{"compound": "wurtzite GaN", "space_group": "P63mc", "system": "Al on Ga's site next to B on Ga's site, charge +1, Cs symmetry, local vibrational mode: the 7th highest of 10 found about its light atoms, in a phonon gap", "method": "DFT-r2SCAN", "remark": "further local modes may be missing", "mode kinetic energy fraction on N at 1.53 Å from the defect B atom (higher value of 2 such neighbors)": 0.20, "fraction of the mode's kinetic energy on an N atom 1.53 Å from the defect's B (smaller fraction of 2 such atoms)": 0.20, "fraction of the mode's kinetic energy localized on the defect's B atom": 0.18, "squared amplitude of the normalised mass-weighted eigenvector on one N atom at a distance of 1.54 Å from the defect B": 0.14, "squared amplitude of the normalised mass-weighted eigenvector on one N atom at a distance of 1.88 Å from the defect Al": 0.06, "fraction of the mode's kinetic energy localized on the defect's Al atom": 0.03}